Relaxed structures from a DFT study of these cases:
- W on Ga's site with added H near the interface of amorphous HfO2 on amorphous InGaZnO4
- W on Ga's site near the interface of amorphous HfO2 on amorphous InGaZnO4

They can include metastable forms and reference structures, such as a clean host or a free molecule. Learned potentials proposed many of the starting structures, and made any amorphous part.

A periodic cell (Ga19HHf40In20O160WZn20, charge +1, net moment 1 μB), relaxed in r2SCAN:
261
Lattice="11 0 0 0 11 0 0 0 26.3517" pbc="T T T"
O 7.93 1.057 0.052
O 6.089 8.386 0.092
In 1.753 9.277 0.276
O 4.446 5.703 0.423
O 5.2 0.102 0.495
Ga 0.837 4.327 0.736
O 3.487 8.248 0.675
O 10.315 5.542 0.821
Zn 5.248 2.055 1.04
In 9.591 2.118 0.957
O 0.246 7.903 1.121
O 7.622 9.785 1.512
Zn 6.998 7.499 1.602
O 7.201 5.427 1.67
In 4.877 9.569 1.849
In 1.883 1.028 1.928
In 9.701 9.556 1.871
O 0.761 10.259 1.851
O 0.722 2.823 1.99
O 1.844 5.363 1.971
Zn 7.287 0.601 2.075
O 3.651 2.158 2.202
Ga 9.008 5.499 2.231
In 3.673 6.582 2.21
O 8.815 7.465 2.266
O 6.639 2.422 2.386
Ga 0.7 6.775 2.516
O 9.299 0.768 2.614
O 9.227 3.642 2.679
O 5.388 7.746 2.783
O 3.216 10.433 2.837
Zn 2.957 3.772 2.93
Zn 6.226 4.238 2.925
O 2.04 7.824 3.141
O 4.519 4.901 3.439
O 5.857 10.863 3.407
O 10.466 5.927 3.619
Ga 1.631 9.606 3.593
Zn 4.238 0.933 3.713
In 0.112 3.841 3.829
Zn 8.111 2.488 3.88
O 10.364 9.279 3.934
O 1.226 0.605 4.073
O 7.689 6.016 4.513
In 9.135 7.617 4.51
In 10.183 0.38 4.575
O 2.009 4.032 4.609
In 5.813 7.232 4.768
Ga 6.835 10.419 4.875
O 6.75 3.374 5.029
O 3.711 6.822 4.992
O 7.319 8.697 4.985
O 8.139 0.786 5.157
O 10.237 2.603 5.234
O 3.73 1.731 5.379
O 2.052 9.406 5.463
In 3.728 4.795 5.558
Ga 7.293 4.886 5.92
Zn 5.404 2.263 6.025
In 1.997 0.672 6.064
Ga 3.018 8.001 6.167
O 5.972 0.165 6.354
O 5.711 5.729 6.392
O 9.984 7.508 6.446
O 10.973 10.765 6.464
O 4.748 8.564 6.74
Zn 0.418 8.813 6.682
Ga 7.753 1.076 7.025
Ga 10.68 3.028 6.973
O 0.152 4.745 7.376
O 8.357 4.978 7.441
O 1.852 7.393 7.448
Ga 9.864 6.075 7.531
Ga 4.827 10.244 7.454
O 3.381 4.386 7.603
O 1.014 1.897 7.678
O 6.488 2.359 7.658
O 3.097 10.826 7.69
O 9.203 2.212 7.832
Zn 5.67 7.134 7.752
O 8.432 10.574 7.817
Zn 1.839 5.539 8.012
In 10.343 0.352 8.38
O 7.163 7.638 8.843
O 0.639 9.492 8.797
In 7.814 3.539 8.956
O 5.489 10.622 9.148
Zn 2.144 2.251 9.168
O 4.553 6.503 9.225
Ga 2.365 10.058 9.21
Zn 5.484 1.585 9.254
Ga 4.284 4.583 9.258
O 10.31 6.566 9.318
In 7.56 9.553 9.445
O 3.985 2.717 9.743
Ga 0.118 8.121 9.912
O 3.597 8.91 9.944
O 6.136 4.614 10.008
O 2.478 5.364 10.067
O 6.991 2.123 10.324
O 2.297 0.458 10.373
O 10.051 0.468 10.422
Ga 3.242 7.11 10.487
In 6.353 6.699 10.565
O 9.018 3.964 10.675
Ga 9.656 5.677 10.829
O 9.67 8.912 10.769
H 9.902 9.904 10.755
O 1.32 2.735 10.906
Ga 4.835 9.958 10.9
O 1.492 7.803 11.099
In 7.992 0.51 11.273
Zn 0.667 0.796 11.437
O 6.111 8.727 11.428
Ga 1.698 4.401 11.519
O 8.241 6.545 11.614
Zn 6.685 3.423 11.719
In 3.464 1.836 11.76
O 0.084 5.261 11.919
O 4.524 6.693 11.921
O 5.015 0.437 11.954
O 3.354 3.931 12.317
In 9.75 3.205 12.542
In 8.75 8.358 12.728
O 3.133 9.245 12.653
O 0.47 9.942 12.691
O 7.847 2.061 12.839
O 10.736 1.496 13.027
Ga 4.331 5.26 13.044
W 1.518 8.499 13.026
O 8.355 10.389 13.094
O 6.122 4.527 13.203
Zn 5.527 8.163 13.212
O 10.679 7.575 13.339
O 2.154 6.666 13.408
O 2.564 1.055 13.472
O 0.949 3.829 13.751
Zn 7.636 5.812 13.768
O 9.261 4.71 13.908
O 7.239 7.639 13.939
Zn 10.057 10.845 13.87
Hf 0.348 5.742 14.112
Zn 3.602 10.472 14.22
Hf 7.051 1.121 14.532
Hf 1.179 2.013 14.551
O 5.203 2.163 14.754
O 4.579 8.595 14.831
O 4.389 5.554 14.877
O 1.754 8.709 14.894
O 0.311 0.172 15.45
Hf 5.767 4.024 15.388
O 8.414 0.104 15.56
O 10.316 2.547 15.568
O 7.576 2.795 15.561
Hf 3.268 7.168 15.619
O 5.713 10.878 15.594
O 1.704 5.832 15.764
O 10.201 5.979 15.818
O 7.231 5.354 15.902
O 2.425 2.499 16.037
Hf 9.19 4.197 16.015
O 3.083 10.789 16.096
Hf 4.353 1.358 16.537
Hf 5.758 9.086 16.643
Hf 9.708 0.985 16.67
Hf 1.245 9.794 16.792
O 4.775 3.523 17.003
O 7.429 8.128 17.037
O 10.665 8.256 17.126
O 4.618 7.488 17.191
O 2.193 7.916 17.275
O 0.108 4.19 17.39
Hf 0.541 6.397 17.363
Hf 1.996 3.426 17.768
O 8.671 4.682 17.879
Hf 7.235 6.064 17.89
O 10.58 10.651 17.892
O 5.782 1.286 18.01
Hf 9.055 8.834 18.218
O 9.324 2.023 18.324
O 3.402 2.042 18.425
O 2.232 10.297 18.433
O 2.192 5.301 18.531
O 5.201 9.681 18.519
O 8.056 10.568 18.532
O 6.008 4.992 18.878
O 0.968 2.262 19
Hf 3.442 8.463 18.969
Hf 5.289 3.095 19.079
Hf 10.142 3.751 19.235
O 8.322 7.18 19.196
O 10.705 6.031 19.267
Hf 6.339 0.189 19.767
Hf 9.709 0.469 19.752
Hf 2.597 0.768 19.846
O 1.532 7.945 19.764
O 9.938 9.185 20.013
O 6.899 2.416 20.129
O 3.937 6.972 20.228
O 8.722 4.659 20.386
Hf 1.558 5.965 20.372
O 4.633 1.205 20.456
O 3.215 9.848 20.62
O 0.601 0.202 20.696
O 4.342 3.842 20.735
O 9.762 2.26 20.808
O 0.537 4.19 20.811
Hf 9.339 6.498 20.92
O 8.118 0.174 20.981
Hf 0.691 9.17 21.175
O 6.026 9.812 21.425
O 2.373 2.034 21.48
Hf 7.671 3.486 21.68
Hf 4.558 5.669 21.734
O 0.152 7.052 21.762
O 8.055 7.754 21.843
Hf 0.475 2.373 21.896
O 6.532 5.213 22.045
O 2.479 5.862 22.144
Hf 4.227 2.335 22.346
Hf 4.21 9.329 22.361
Hf 7.958 9.704 22.395
O 2.119 8.705 22.621
O 10.118 9.527 22.614
O 8.929 5.459 22.776
O 4.095 0.255 22.899
O 6.247 2.459 22.87
O 5.035 7.395 22.933
O 4.157 4.257 23.235
O 8.798 2.823 23.27
O 0.61 0.843 23.466
Hf 7.262 6.664 23.471
Hf 1.522 6.988 23.526
O 0.475 3.436 23.574
O 8.527 0.05 24.022
O 7.204 8.715 24.061
O 3.307 2.124 24.344
Hf 9.692 4.398 24.383
Hf 10.425 10.431 24.427
O 4.012 9.288 24.546
O 6.144 0.325 24.59
Hf 7.372 1.986 24.576
O 0.076 6.025 24.596
O 2.962 6.364 24.745
O 5.881 5.847 24.79
O 0.623 8.627 24.914
Hf 4.154 0.277 24.963
Hf 1.221 2.044 25.023
O 8.501 6.346 25.138
Hf 3.975 4.335 25.222
Hf 4.615 7.427 25.332
O 8.182 3.647 25.562
O 5.547 3.088 25.766
Hf 7.289 10.011 25.776
O 10.719 3.285 25.93
Hf 10.135 7.258 25.884
O 9.298 9.226 25.901
O 10.833 0.763 25.953
O 2.238 3.697 26.031
O 2.397 0.369 26.14
Zn 6.785 4.834 26.235

A periodic cell (Ga19HHf40In20O160WZn20, charge +4), relaxed in r2SCAN:
261
Lattice="11 0 0 0 11 0 0 0 26.3517" pbc="T T T"
O 7.924 1.054 0.056
O 6.053 8.413 0.129
In 1.723 9.298 0.267
O 4.45 5.693 0.44
O 5.191 0.14 0.51
Ga 0.823 4.359 0.704
O 3.44 8.245 0.69
O 10.299 5.573 0.825
In 9.575 2.134 0.917
Zn 5.217 2.088 1.039
O 0.184 7.929 1.187
O 7.626 9.786 1.534
Zn 6.952 7.516 1.619
O 7.145 5.441 1.72
In 4.83 9.597 1.825
In 1.869 1.045 1.906
In 9.686 9.55 1.902
O 0.757 10.265 1.882
Zn 7.257 0.625 2.026
O 0.721 2.848 1.97
O 1.795 5.392 1.977
O 3.624 2.189 2.212
Ga 8.98 5.518 2.179
In 3.641 6.573 2.169
O 6.608 2.449 2.384
O 8.718 7.446 2.407
O 9.274 0.822 2.624
O 9.193 3.673 2.631
Ga 0.669 6.803 2.575
O 5.307 7.778 2.799
Zn 2.877 3.8 2.889
O 3.208 10.468 2.852
Zn 6.138 4.239 2.951
O 2.049 7.787 3.262
O 5.818 10.918 3.38
O 4.431 4.894 3.495
Ga 1.64 9.623 3.582
Zn 4.214 1.004 3.719
O 10.409 5.941 3.655
Zn 8.099 2.507 3.836
In 0.05 3.86 3.755
O 10.351 9.285 3.967
O 1.237 0.656 4.076
In 10.192 0.42 4.543
O 1.914 4.035 4.589
In 9.081 7.617 4.568
In 5.775 7.404 4.761
Ga 6.827 10.502 4.816
O 7.431 6.133 4.893
O 6.733 3.372 4.999
O 7.319 8.796 4.984
O 8.149 0.805 5.17
O 10.204 2.675 5.194
O 3.863 6.699 5.276
O 3.725 1.887 5.411
O 2.125 9.476 5.437
In 3.595 4.637 5.594
Zn 5.471 2.214 6.038
In 2.012 0.692 6.054
Ga 7.145 4.781 6.097
Ga 3.018 8.044 6.141
O 5.912 0.183 6.299
O 10.986 10.789 6.423
O 9.932 7.548 6.501
O 4.782 8.563 6.729
Zn 0.374 8.852 6.681
Ga 10.707 3.166 6.894
Ga 7.775 1.093 7.013
O 5.494 5.051 6.959
O 8.396 4.892 7.444
Ga 4.799 10.267 7.436
O 0.087 4.852 7.542
O 1.87 7.618 7.489
O 1.056 1.999 7.55
Ga 9.735 6.158 7.642
Zn 5.515 6.997 7.646
O 9.272 2.223 7.696
O 6.542 2.336 7.675
O 3.059 4.423 7.663
O 3.054 10.782 7.776
O 8.428 10.656 7.931
Zn 1.729 5.806 8.159
In 10.394 0.454 8.303
O 7.187 7.307 8.55
Zn 2.349 2.827 8.687
Ga 4.766 4.444 8.727
O 0.471 9.575 8.779
In 8.021 3.421 8.957
O 5.641 10.441 9.046
In 7.423 9.265 9.056
O 4.597 6.295 9.221
Ga 2.273 9.808 9.16
Zn 5.62 1.424 9.435
O 4.174 2.776 9.425
O 10.123 6.787 9.424
O 6.36 4.49 9.908
Ga 10.555 8.538 10.001
O 3.564 8.802 9.987
O 10.156 1.006 10.244
O 7.302 1.908 10.249
O 2.051 5.885 10.151
In 6.467 6.555 10.462
Ga 3.426 7.031 10.478
O 8.986 9.357 10.488
O 2.176 0.045 10.639
O 1.626 2.838 10.605
O 9.001 3.998 10.77
Ga 9.661 5.713 10.903
O 6.37 8.7 10.963
Ga 4.906 9.898 11.019
O 4.992 0.736 11.249
O 0.937 8.431 11.243
In 8.48 0.611 11.333
Zn 0.704 1.197 11.291
Ga 1.709 4.541 11.379
H 2.436 10.497 11.4
In 3.483 2.042 11.57
Zn 6.987 3.369 11.633
O 8.243 6.598 11.668
O 4.649 6.684 11.908
O 0.047 5.125 11.968
O 3.365 4.083 12.15
In 8.132 8.654 12.449
O 4.067 9.475 12.637
In 9.845 3.238 12.698
O 10.149 9.458 12.846
O 7.429 10.611 12.82
O 8.028 2.128 12.868
Ga 4.575 5.157 12.944
O 10.765 1.377 12.971
O 6.294 4.449 13.11
W 0.686 8.27 13.078
O 2.539 1.125 13.238
O 1.791 6.775 13.227
Zn 5.191 8.127 13.375
O 0.967 3.672 13.722
O 10.345 7.201 13.656
Zn 7.768 5.953 13.849
O 6.98 7.688 13.867
O 9.304 4.714 14.03
Zn 10.069 10.882 14.03
Zn 3.318 10.419 14.085
Hf 0.431 5.527 14.255
Hf 7.052 0.927 14.402
O 1.505 9.219 14.37
Hf 1.284 1.903 14.598
O 5.264 2.019 14.673
O 4.489 5.322 14.776
O 4.465 8.261 15.226
Hf 5.971 3.851 15.299
O 8.592 10.975 15.293
O 0.374 0.226 15.532
O 10.379 2.511 15.575
O 7.678 2.62 15.588
O 5.859 10.761 15.687
O 1.841 5.781 15.774
O 7.311 5.291 15.874
O 10.304 5.881 15.946
O 3.075 10.86 15.945
O 2.513 2.554 16.011
Hf 9.199 4.132 16.105
Hf 3.712 6.675 16.101
Hf 4.452 1.302 16.514
Hf 9.665 0.96 16.649
Hf 5.866 8.966 16.653
Hf 1.335 9.803 16.78
O 4.994 3.46 16.949
O 7.612 8.13 16.92
O 10.856 8.249 17.099
O 2.475 7.959 17.212
Hf 0.637 6.367 17.396
O 5.193 6.979 17.391
O 0.146 4.13 17.456
Hf 2.008 3.376 17.779
O 8.639 4.626 17.929
Hf 7.152 6.053 17.905
O 10.609 10.628 17.852
O 5.819 1.196 18.025
Hf 9.149 8.793 18.16
O 9.363 2.007 18.304
O 3.476 2.048 18.381
O 2.303 10.33 18.394
O 8.127 10.535 18.45
O 2.285 5.301 18.468
O 5.21 9.537 18.473
O 1.046 2.139 18.993
O 6.108 4.896 19.035
Hf 5.343 3.044 19.084
Hf 3.431 8.517 19.098
O 8.31 7.169 19.153
Hf 10.123 3.747 19.256
O 10.74 6.026 19.251
Hf 9.757 0.441 19.718
O 1.513 7.946 19.708
Hf 6.379 0.161 19.77
Hf 2.61 0.804 19.823
O 9.967 9.113 19.997
O 6.938 2.33 20.138
O 3.862 6.917 20.249
O 4.653 1.175 20.442
Hf 1.606 5.96 20.371
O 8.775 4.67 20.456
O 3.208 9.847 20.642
O 0.615 0.158 20.687
O 4.368 3.798 20.747
O 0.625 4.148 20.733
O 9.792 2.233 20.787
O 8.159 0.106 20.928
Hf 9.341 6.547 20.901
Hf 0.68 9.149 21.189
O 6.02 9.815 21.437
O 2.386 2.005 21.489
Hf 7.642 3.48 21.664
Hf 4.574 5.628 21.742
O 0.185 7.025 21.743
O 8.029 7.77 21.833
Hf 0.492 2.366 21.885
O 6.545 5.202 22.082
O 2.479 5.809 22.161
Hf 4.234 2.314 22.347
Hf 4.212 9.322 22.407
Hf 7.945 9.704 22.399
O 2.136 8.672 22.619
O 10.119 9.508 22.62
O 8.961 5.548 22.806
O 4.097 0.252 22.917
O 6.246 2.433 22.868
O 5.027 7.386 22.945
O 4.175 4.241 23.239
O 8.775 2.863 23.251
O 0.61 0.847 23.464
Hf 7.275 6.672 23.482
Hf 1.537 6.955 23.52
O 0.466 3.443 23.553
O 8.53 0.067 24.015
O 7.2 8.717 24.081
O 3.305 2.131 24.36
Hf 9.687 4.416 24.364
Hf 10.421 10.444 24.421
O 6.147 0.321 24.604
Hf 7.366 1.992 24.571
O 0.095 6.019 24.618
O 4.013 9.292 24.568
O 5.893 5.859 24.814
O 2.975 6.349 24.756
O 0.624 8.63 24.923
Hf 4.155 0.29 24.976
Hf 1.217 2.062 25.012
Hf 3.977 4.329 25.218
O 8.502 6.367 25.177
Hf 4.615 7.423 25.328
O 8.193 3.646 25.575
O 5.555 3.092 25.764
Hf 7.295 10.01 25.78
O 10.72 3.31 25.916
Hf 10.146 7.273 25.873
O 9.3 9.241 25.912
O 10.836 0.78 25.957
O 2.239 3.708 26.039
O 2.393 0.37 26.155
Zn 6.787 4.829 26.255

A periodic cell (Ga19HHf40In20O160WZn20, charge +4), relaxed in r2SCAN:
261
Lattice="11 0 0 0 11 0 0 0 26.3517" pbc="T T T"
O 7.93 1.068 0.056
O 6.061 8.414 0.114
In 1.731 9.307 0.266
O 4.455 5.685 0.424
O 5.211 0.136 0.504
Ga 0.814 4.356 0.703
O 3.449 8.25 0.673
O 10.293 5.566 0.806
In 9.588 2.119 0.932
Zn 5.237 2.083 1.038
O 0.192 7.921 1.187
O 7.629 9.788 1.527
Zn 6.961 7.489 1.577
O 7.143 5.419 1.72
In 4.864 9.591 1.821
In 1.88 1.05 1.907
In 9.691 9.537 1.902
O 0.77 10.259 1.888
O 0.716 2.842 1.963
O 1.799 5.389 1.973
Zn 7.269 0.609 2.065
In 3.639 6.577 2.134
O 3.636 2.205 2.208
Ga 8.983 5.504 2.173
O 6.606 2.422 2.406
O 8.711 7.43 2.397
O 9.279 0.814 2.639
O 9.198 3.664 2.627
Ga 0.683 6.809 2.585
O 5.319 7.756 2.762
O 3.235 10.484 2.808
Zn 2.909 3.816 2.897
Zn 6.159 4.212 2.978
O 2.075 7.785 3.256
O 5.834 10.884 3.426
O 4.461 4.927 3.519
O 10.421 5.934 3.644
Ga 1.704 9.629 3.576
Zn 4.247 1.008 3.703
In 0.062 3.853 3.753
Zn 8.138 2.479 3.862
O 10.329 9.261 3.957
O 1.249 0.64 4.072
In 10.202 0.378 4.548
O 1.932 4.049 4.581
In 9.084 7.599 4.567
In 5.817 7.291 4.688
O 7.48 6.053 4.876
Ga 6.809 10.451 4.887
O 6.749 3.329 5.007
O 7.285 8.731 5.01
O 8.151 0.749 5.197
O 10.183 2.654 5.167
O 3.751 1.868 5.397
O 3.942 6.73 5.356
O 2.238 9.511 5.412
In 3.599 4.66 5.608
In 2.055 0.656 6.049
Zn 5.48 2.181 6.053
Ga 7.168 4.726 6.117
Ga 3.081 8.093 6.199
O 5.936 0.146 6.399
O 0.012 10.726 6.404
O 9.906 7.546 6.501
Zn 0.4 8.807 6.704
Ga 10.7 3.132 6.873
O 4.767 8.581 6.939
Ga 7.786 1.071 7.042
O 5.512 5.023 6.964
O 1.812 7.524 7.36
O 1.06 1.973 7.499
O 0.078 4.826 7.483
O 8.385 4.88 7.484
Ga 9.739 6.136 7.616
Zn 5.55 6.957 7.628
Ga 4.825 10.29 7.599
O 9.281 2.194 7.695
O 6.567 2.354 7.68
O 3.073 4.386 7.667
O 3.073 10.784 7.803
O 8.429 10.616 7.947
Zn 1.716 5.758 8.102
In 10.418 0.426 8.267
O 7.175 7.304 8.599
Zn 2.307 2.79 8.705
Ga 4.776 4.396 8.722
O 0.561 9.593 8.786
In 8.064 3.407 9.022
In 7.38 9.271 9.1
O 4.612 6.263 9.227
Ga 2.291 10.07 9.335
O 5.626 10.549 9.253
Zn 5.681 1.509 9.397
O 4.161 2.725 9.409
O 10.138 6.808 9.378
O 6.34 4.401 9.942
Ga 10.558 8.56 9.924
O 1.991 5.882 10.097
O 10.271 0.912 10.223
O 7.441 1.782 10.208
O 3.343 8.751 10.215
In 6.471 6.495 10.471
Ga 3.416 6.917 10.465
O 8.992 9.343 10.482
O 2.384 0.316 10.617
O 1.525 2.901 10.562
O 9.246 3.978 10.645
Ga 9.706 5.731 10.852
O 6.415 8.701 11.017
H 3.519 9.154 11.121
Zn 0.795 1.104 11.301
Ga 1.649 4.552 11.343
O 0.836 8.493 11.26
In 8.654 0.527 11.354
In 3.396 2.01 11.512
O 5.3 1.237 11.624
O 8.248 6.53 11.646
Ga 5.608 10.372 11.582
Zn 6.636 2.919 11.711
O 4.627 6.654 11.918
O 0.063 5.253 12.005
O 3.305 4.092 12.098
In 8.159 8.576 12.459
In 9.808 3.261 12.615
O 4.238 9.637 12.581
O 7.21 10.579 12.693
O 10.031 9.563 12.844
O 10.78 1.421 12.928
O 8.072 2.021 12.86
Ga 4.549 5.088 12.92
O 6.237 4.313 13.09
W 0.614 8.346 13.065
O 2.554 1.218 13.31
O 1.746 6.899 13.265
Zn 5.15 8.078 13.326
O 0.918 3.733 13.747
O 10.269 7.292 13.671
Zn 7.711 5.876 13.778
O 6.949 7.627 13.83
O 9.272 4.705 13.993
Zn 3.262 10.49 14.021
Zn 10.113 10.963 14.053
Hf 0.376 5.59 14.227
O 1.478 9.369 14.265
Hf 7.008 0.969 14.418
Hf 1.25 1.975 14.606
O 5.221 2.017 14.732
O 4.456 5.32 14.748
O 4.434 8.263 15.158
O 8.565 10.994 15.233
Hf 5.907 3.864 15.323
O 0.367 0.27 15.562
O 10.312 2.502 15.575
O 7.626 2.627 15.568
O 1.804 5.823 15.744
O 5.858 10.756 15.676
O 7.276 5.284 15.854
O 10.264 5.886 15.93
O 3.082 10.827 15.947
O 2.489 2.549 16.043
Hf 9.167 4.135 16.074
Hf 3.678 6.693 16.059
Hf 4.413 1.288 16.537
Hf 5.84 8.959 16.622
Hf 9.62 0.944 16.657
Hf 1.338 9.829 16.787
O 7.596 8.15 16.909
O 4.942 3.484 16.977
O 10.848 8.259 17.081
O 2.476 7.989 17.195
O 5.178 6.973 17.334
O 0.142 4.135 17.442
Hf 0.613 6.367 17.377
Hf 2 3.383 17.805
O 8.623 4.63 17.904
Hf 7.138 6.061 17.887
O 10.602 10.632 17.854
O 5.81 1.209 18.025
Hf 9.143 8.803 18.151
O 9.354 2.014 18.299
O 3.462 2.044 18.402
O 5.196 9.537 18.441
O 2.29 10.351 18.402
O 8.135 10.562 18.422
O 2.265 5.324 18.453
O 1.028 2.15 19.013
O 6.099 4.915 19.03
Hf 5.334 3.059 19.088
O 8.297 7.177 19.137
Hf 3.424 8.53 19.09
Hf 10.11 3.756 19.24
O 10.725 6.041 19.237
Hf 9.759 0.455 19.717
O 1.506 7.963 19.703
Hf 6.378 0.183 19.769
Hf 2.604 0.81 19.844
O 9.953 9.119 19.991
O 6.935 2.345 20.139
O 3.861 6.93 20.233
O 8.76 4.681 20.431
Hf 1.594 5.977 20.359
O 4.655 1.188 20.451
O 3.219 9.86 20.635
O 0.61 0.162 20.693
O 4.351 3.811 20.739
O 0.612 4.167 20.723
O 9.782 2.25 20.782
O 8.158 0.112 20.917
Hf 9.331 6.552 20.885
Hf 0.663 9.152 21.188
O 6.019 9.827 21.428
O 2.38 2.02 21.499
Hf 7.654 3.493 21.668
Hf 4.571 5.641 21.73
O 0.174 7.032 21.734
O 8.027 7.775 21.826
Hf 0.482 2.389 21.883
O 6.539 5.212 22.071
O 2.475 5.824 22.146
Hf 4.236 2.329 22.347
Hf 4.211 9.335 22.401
Hf 7.943 9.71 22.395
O 2.132 8.683 22.608
O 10.114 9.509 22.619
O 8.951 5.532 22.788
O 4.094 0.265 22.915
O 6.251 2.451 22.867
O 5.018 7.398 22.938
O 8.79 2.858 23.248
O 4.172 4.255 23.23
O 0.599 0.859 23.461
Hf 7.277 6.676 23.476
Hf 1.537 6.964 23.513
O 0.471 3.458 23.552
O 8.531 0.069 24.014
O 7.196 8.727 24.072
O 3.308 2.145 24.358
Hf 9.684 4.426 24.365
Hf 10.421 10.447 24.421
O 6.15 0.334 24.596
Hf 7.374 2.001 24.568
O 0.096 6.027 24.606
O 4.017 9.304 24.56
O 2.974 6.355 24.749
O 5.896 5.869 24.803
O 0.63 8.636 24.922
Hf 4.161 0.301 24.974
Hf 1.214 2.064 25.009
Hf 3.966 4.328 25.208
O 8.512 6.385 25.157
Hf 4.616 7.432 25.308
O 8.172 3.672 25.55
O 5.546 3.095 25.763
Hf 7.297 10.024 25.778
O 10.708 3.299 25.911
Hf 10.153 7.278 25.87
O 9.302 9.243 25.912
O 10.845 0.771 25.96
O 2.226 3.717 26.03
O 2.401 0.382 26.152
Zn 6.757 4.823 26.258
